First-principles data

formula; space group; functional; result
Ni2Sn; P63/mmc; SCAN; computed bandgap energy 0.00 eV
In2CdMnCl6; R3; PBEsol; "crystallographic density Dx 3.652 g/cm³; mean nearest-neighbor separation 2.607 Å; cell parameter a 6.680 Å; cell parameter along the c axis 21.52 Å; first-shell ⟨d⟩ at the In site 3.107 Å"